| crystal | case | functional | shortest Cl–Rh bond length between adsorbate and surface [angstrom] |
|---|---|---|---|
| Cl* on Rh(211) with 3.7 pre-adsorbed Cl* per nm² | surface cell area 1.07 nm² | rev-vdW-DF2 | 2.33 |